Compound	System	Theory	Remark	Result
α-cristobalite SiO2(101) with 4.9 single silanols per nm²	band of the Si-O stretch of OH bonded to Si (mixed with the motion of the slab's own bonds; bend of OH bonded to Si; 2 modes per cell) at the reacting site before the step O-SiMe3* + MgCp2 → O-Mg(C5H5)* + Si(C5H5)Me3 (earlier: SiMe3(NMe2) binds at O-H and loses NMe2 as HNMe2), 1.6 nm² cell	r2SCAN+rVV10	not checked against measurements	surface-normal component of the infrared intensity per cell 7.7 km/mol
β-Si3N4(0001) with NH2 and NH coverages of 6.0 and 6.0 nm⁻²	band of the Si-N stretch of NH2 bonded to Si (2 modes per cell) at the reacting site before the step N-H* + SiH3(NiPr2) → N-SiH3* + HNiPr2, supercell cross-section 1.5 nm²	DFT (PBEsol)	not checked against measurements	surface-normal component of the infrared intensity per cell 34 km/mol
amorphous InGaZnO4 with 6.9 OH/nm²	band of the O-C stretch of CH2 bonded to C and O (mixed with the C-C stretch of CH3 bonded to C; 2 modes per cell) at the reacting site after the step O-H* + Si(OEt)4 → O-Si(OEt)3* + EtOH, supercell cross-section 1.2 nm²	DFT (PBEsol)	not checked against measurements; one small patch, and a learned potential made the glass; the product may have lower forms; rough, from few k-points	absolute IR intensity A per cell (E ∥ surface, both directions summed) 300 km/mol
clean Ru(0001) surface	band of the rock of CH3 bonded to C (2 modes per cell) at the reacting site before the step Et* → CH2=CH2* + H* (earlier: Et is adsorbed alone), supercell cross-section 1.0 nm²	DFT (PBEsol)	not checked against measurements	surface-normal component of the infrared intensity per cell 0.1 km/mol
clean Si(001)-2×1	band of the bend of GeH bonded to three Si (2 modes per cell) at the reacting site after the step H2O(g) → OH* + H* (at the two atoms of one dimer (bare Si and bare Ge)), 2.4 nm² cell	r2SCAN+rVV10	not checked against measurements; the product may have lower forms	surface-normal component of the infrared intensity per cell 0.5 km/mol
(-111) facet of monoclinic HfO2 hydroxylated to 2.3 terminal and 2.3 bridging OH sites per nm²	band of the bend of OH bonded to two Hf (mixed with the antisymmetric Mo-O stretch of O bonded to Hf and Mo; the 3rd highest in wavenumber of 4 such; one mode per cell) at the reacting site before the step O-H* + O-MoO2Cl* → (O)2MoO2* + HCl (earlier: MoO2Cl2 binds at O-H and loses Cl as HCl), supercell cross-section 1.3 nm²	r2SCAN+rVV10	not checked against measurements; other bonds also changed, which the equation doesn't show	surface-normal component of the infrared intensity per cell 12 km/mol